{"compound": "reaction MoCp2* → Mo(Cp)* + (Cp)* on Mo/Si-terminated tetragonal MoSi2(110)", "method": "rev-vdW-DF2", "Mo-C distance in the transition state (breaking bond) [Å]": 3.08, "magnitude of the transition state's imaginary frequency (rigid slab) [cm-1]": 47, "net Bader charge on the adsorbate in the transition state [e]": -0.35, "zero-point correction to the forward barrier [eV]": -0.02}